First-principles data

Crystal; Symmetry; Method; Result
trigonal CaVAsO6; #163; r2SCAN meta-GGA; CBM effective mass 1.40 m0
tetragonal ScFe2Pt9; #123; r2SCAN meta-GGA; formation energy from the elements -0.6 eV atom⁻¹